Calculated properties

Calculations on an orthorhombic strontium tetraborate(100) slab [Pmn2$_1$, #31] (top layer half a layer of SrO, then B, from the bulk band edges) with HSE06 yield a conduction band minimum below the vacuum level of -3.1 eV.
Calculations on an aluminum self-interstitial in cubic InAl$_3$P$_4$ [P-43m, #215] (in the growth that favours it most) with r²SCAN with HSE06 band edges (remark: further charges may be stable) yield an energy of formation for net charge +3 with the electron chemical potential at the VBM of -0.32 eV, an energy of formation for net charge +2 with the electron chemical potential at the VBM of 0.94 eV, an energy of formation for net charge +1 with the electron chemical potential at the VBM of 2.75 eV and an energy of formation for net charge 0 with the electron chemical potential at the VBM of 5.08 eV.
Calculations on In and Mg on each other's sites in SrMgIn3 [I-4m2] (charge: 0) with r²SCAN yield a site-exchange energy for two neighboring atoms of 0.19 eV.
With r²SCAN, we obtain for a neutral vacant nitrogen site in triclinic Mg$_4$TiN$_4$ [P-1, #2] (site 2i at 0.34 0.32 0.53, N-rich) a formation enthalpy of 3.6 eV.
Calculations on a random alloy of CaIr0.75Pt0.25O3 [Cmcm] with r²SCAN yield a V/N of 11 Å³ per atom.
Calculations on N on Se's site in HgZn2Se3 [Cc] (site 4a at 0.14 0.26 0.87, in the growth that favours it most) with r²SCAN+rVV10 with HSE06 band edges yield a formation energy with the Fermi level at midgap of 3.15 eV.
With r²SCAN with HSE06 band edges, we obtain for a vacant barium site in tetragonal BaSr$_2$GaO$_4$F [I4/mcm, #140] a zero-phonon line for electron capture in charge state -1 of 4.31 eV, a relaxation energy for electron capture in charge state -1 of 1.28 eV, a mean phonon energy ħω for electron capture at q = -1 of 51 meV, a lower bound to the Huang-Rhys S factor for electron capture at a centre in charge state -1 of 25.0, a configuration-coordinate crossing-point barrier for electron capture by the -1 charge state of 1.79 eV and a peak emission energy E$_{em}$ for electron capture at charge -1 (if radiative) of 3.03 eV.
With r²SCAN, we obtain for an ilmenite-type zinc metagermanate(10-14) slab (top layer O, then 2 O) a surface relaxation Δz of the outer O atoms (relative to the slab center, outward positive) of -0.04 Å.
With r²SCAN with HSE06 band edges, we obtain for zinc on the gallium site in rhombohedral Ga$_3$O$_3$(PO$_4$) [R3m, #160] (remark: further charges may be stable) a number of unpaired electrons in the 0 charge state of 1 and a number of unpaired electrons in the -1 charge state of 0.00.
Calculations on an aluminum self-interstitial in rhombohedral Ba$_3$Al$_3$As$_5$ [R-3c, #167] (in the growth that favours it most) with r²SCAN+rVV10 with HSE06 band edges yield a formation energy with the Fermi level at midgap of 1.68 eV.
Calculations on dilute-limit Ta incorporation in 211 MAX phase Ti$_2$AlC with r²SCAN (remark: it replaces Ti) yield a solution energy E$_{sol}$ at solute saturation of -0.05 eV and a volume change ΔV of -0.5 Å³ per solute atom.
With r²SCAN+U, we obtain for a rhombohedral cobalt carbonate(10-10) slab [R-3c, #167] (top layer O, then CoCO, from the bulk band edges) an ionisation energy of 6.8 eV.
Calculations on a chondrodite Mg$_5$Si$_2$O$_8$F$_2$(10-2) slab (top layer Mg, then F and O, from the bulk band edges) with r²SCAN yield a conduction band minimum below the vacuum level of -0.1 eV.
With r²SCAN, we obtain for an orthorhombic SrCo$_2$GeN(001) slab [Cmcm, #63] (top layer SrGe, then Co) an electron work function of 2.5 eV.
Calculations on fluorine on the selenium site in triclinic ScPSe$_3$S [P-1, #2] (site 2i at 0.12 0.54 0.79, in the growth that favours it most) with r²SCAN+rVV10 with HSE06 band edges yield an energy of formation for net charge +1 with the electron chemical potential at the VBM of 0.37 eV, an energy of formation for net charge 0 with the electron chemical potential at the VBM of 1.39 eV and an energy of formation for net charge -1 with the electron chemical potential at the VBM of 2.51 eV.
Calculations on N on O's site next to Y on Hf's site in HfSiO4 [I41/amd] with HSE06 (remark: the host may rearrange around N_O–Y_Hf(+1)) yield a binding energy E$_b$ for N$_\text{O}^{2+}$ + Y$_\text{Hf}^{-}$ ⇌ (N$_\text{O}$-Y$_\text{Hf}$)$^{+}$ (positive = bound) of 0.83 eV.
Calculations on S on F's site in cubic BaF2 [Fm-3m] (in the growth that favours it most) with r²SCAN with HSE06 band edges (remark: further charges may be stable) yield a formation energy with the Fermi level at midgap of 2.97 eV.
With r²SCAN with HSE06 band edges, we obtain for Cd on Rb's site in CsRb2CdH5 [I4/mcm] a trap level E$_t$ − E$_v$ (-/+) of 2.33 eV and a trap depth E$_c$ − E$_t$ (-/+) of 1.46 eV.
With r²SCAN with HSE06 band edges, we obtain for a hydrogen interstitial defect in tetragonal ZnAl$_2$GeN$_4$ [I-42m, #121] (in the growth that favours it most) an energy of formation for net charge +1 with the electron chemical potential at the VBM of -0.48 eV, an energy of formation for net charge 0 with the electron chemical potential at the VBM of 3.53 eV and an energy of formation for net charge -1 with the electron chemical potential at the VBM of 5.79 eV.
Calculations on In on Cd's site in HgCd2Te2Se [Cmc21] (in the growth that favours it most) with r²SCAN+rVV10 with HSE06 band edges yield an energy of formation for net charge +1 with the electron chemical potential at the VBM of -0.67 eV and an energy of formation for net charge 0 with the electron chemical potential at the VBM of 0.33 eV.
With DD-RSH-CAM, we obtain for a hydrogen interstitial defect in orthorhombic WMoS$_4$ [Amm2, #38] a trap level E$_t$ − E$_v$ (0/+) of 0.87 eV, a trap depth E$_c$ − E$_t$ (0/+) of 0.71 eV, a trap level E$_t$ − E$_v$ (-/0) of 1.33 eV and a trap depth E$_c$ − E$_t$ (-/0) of 0.25 eV.
With r²SCAN, we obtain for a rhombohedral MgIn$_2$N$_2$(10-11) slab [R-3m, #166] (top layer In, then N) an E$_{surf}$ of 1.5 J/m^2.
Calculations on F on O's site in HfGe2O6 [C2/c] (site 8f at 0.13 0.49 0.95, in the growth that favours it most) with r²SCAN with HSE06 band edges (remark: further charges may be stable) yield an energy of formation for net charge +1 with the electron chemical potential at the VBM of -2.71 eV, an energy of formation for net charge 0 with the electron chemical potential at the VBM of 2.20 eV and an energy of formation for net charge -1 with the electron chemical potential at the VBM of 5.26 eV.
Calculations on a hydrogen interstitial defect complexed with carbon on the nitrogen site in c-boron nitride with PBE0 yield a binding energy E$_b$ for C$_\text{N}^{-}$ + H$_\text{i}^{+}$ ⇌ (C$_\text{N}$-H$_\text{i}$)$^{0}$ (positive = bound) of 2.30 eV and a binding energy E$_b$ for C$_\text{N}^{-}$ + H$_\text{i}^{-}$ ⇌ (C$_\text{N}$-H$_\text{i}$)$^{2-}$ (positive = bound) of -0.60 eV.